DFT results

[ωB97M-V//r2SCAN+rVV10] Si2Cl6 precursor or reactant on a dried a-SiO2 film surface with strained, exposed Si and 1.4 free OH/nm², coverage 0.69 per nm², reacted: split into Si2Cl5 (on O) and Cl (on Si), 1 Si-Cl bond opened (remark: the same calculation in r2SCAN+rVV10 missed its lab check; one small patch, and a learned potential made the glass; the surface is metastable, as it has a lower form; other products may be lower): ΔE_ads, reactive, from the gas phase (exothermic < 0) = -3.28 eV
[ωB97M-V//ωB97X-D3(BJ)] reaction SiCl2(g) + e⁻ → SiCl⁻(g) + Cl(g) (remark: not checked against measurements): thermochemical onset at 0 K = 3.43 eV
[rev-vdW-DF2] Si(111), with one H on each top Si atom, ordered monolayer of the alkene C4H8 (Si-H* + R-CH=CH2 → Si-CH2CH2R*, R = ethyl), 3.91 molecules per nm², 2 per cell (remark: this kind of calculation missed its lab check; such changes were mostly too negative): change in work function after coating, taken as the vacuum-level step with band bending neglected = -0.72 eV
[optB88-vdW//rev-vdW-DF2] layer of adsorbed CH3 on silicon-terminated CoSi2 (111), in-plane cell area 1.12 nm² (remark: not checked against measurements; the surface itself rearranges; lies above a mixture of thinner and denser layers in rev-vdW-DF2; the thin slab's top layer has slid): integral adsorption energy per adsorbate at 5.4 nm⁻² (negative if bound) = -2.35 eV
[RPBE on r2SCAN geometries] rhodium metal (Rh) (space group #225), Re substituting for Rh at the unstable stacking fault for 1/6[11-2] slip on (111) (remark: not checked against measurements): E_seg at the site nearest the fault plane, negative for binding = 0.100 eV, E_seg at the most stable site near the fault, negative for binding = -0.097 eV
[r2SCAN+rVV10] bare W(110), reaction [CH3S]* + HfCp(NMe2)3 → NMe2* + [CH3S]Hf(C5H5)(NMe2)2 (HfCp(NMe2)3 = (cyclopentadienyl)tris(dimethylamido)hafnium) at a full inhibitor layer of methanethiol (bound by MeSH → CH3S* + ½ H2; 8.1 per nm²), 1.48 nm² cell (remark: not checked against measurements; from a constrained structure, not a true saddle): ETS relative to the separated reactants = 5.20 eV, ETS − EIS, with the adsorbed state as initial state (IS) = 5.95 eV
[r2SCAN-D4/SMD//B3LYP-D4] Hf-O cleavage by aqueous HO2⁻ (O-O bond preserved) in a Hf(OH)3-OHf(OH)3 cluster representing HfO2, 1 M etchant, 3 more waters treated explicitly, bond from the metal to the incoming group forms first (remark: this method missed its lab check; includes the metal's uptake of water; the metal may hold too few waters; forms with a further bridge, which can be much lower, were left out): Gibbs free energy of the reactant complex relative to the separated reactants at 25 °C = -104.3 kJ mol⁻¹, G(first intermediate) − G(separated reactants) at 25 °C (intermediate with the bond intact and a new non-water group on the metal) = -140.5 kJ mol⁻¹, ΔG(separated reactants → Int2) at 25 °C, with the bond still intact and a new ligand other than water on the metal = -141.4 kJ mol⁻¹, Gibbs energy ΔG of the Hf–O bond-breaking transition state TS3 at 25 °C referenced to infinitely separated reactants = -85.1 kJ mol⁻¹, product-complex free energy at 25 °C, referenced to the free reactants = -96.3 kJ mol⁻¹
[ωB97X-D3(BJ)] the reactant complex of the gas-phase protolysis TiF4 + N2H4 → Ti(NH2NH)F3 + HF, singlet: entropy relative to the separated reactants at 298 K and 1 bar = -140.6 J/(mol K), Hirshfeld charge of the first reactant fragment = -0.24 e
[PBE0-D3(BJ)] gaseous PbI4: permanent electric dipole moment = 0.00 D, E_HOMO = -7.99 eV, calculated frontier orbital energy gap = 3.35 eV, ZPE correction to the electronic energy = 5.4 kJ mol⁻¹, S°_298 = 435 J/(mol K), strongest infrared absorption peak, harmonic wavenumber = 180 1/cm
[r2SCAN with semicore states] amorphous Ga-Zn oxide (Ga:Zn = 1:2), Zn atom (bonded to 4 O at 1.89 to 2.07 Å), defect-free, quenched sample 2 (remark: such values missed their lab check; a learned potential made the glass; the sign means little, as η is near 1): ⁶⁷Zn NMR quadrupolar coupling parameter C_Q = 23.1 MHz
[PBEsol on r2SCAN+rVV10 geometries] short-circuited Al/KNbO3/Al heterostructure (tetragonal P4mm film, all layers (001)-oriented), 17 cation planes thick, ending in KO, fcc Al strained to fit the film, abrupt single-domain model (remark: the same calculation in r2SCAN+rVV10 missed its lab check; an electrode reconstructed; sensitive to the k-mesh; carriers spilled into the film in r2SCAN+rVV10, so barriers and fields reflect a pinned band edge, not the interface; includes any change in the interface's bonding): change in electron Schottky barrier height on polarization reversal (P away from minus toward the electrode) = 0.23 eV
[PBEsol on rescaled r2SCAN geometries] scandium trialuminide (Al3Sc) (space group #221), unsupported (100) film with a thickness of 0.61 nm, made, 3 atomic planes, Al termination on each side, ordered Cl adsorption on the top surface at 6 atoms nm⁻²: Fermi-level DOS normalized per conductor atom = 0.442 states/(eV atom)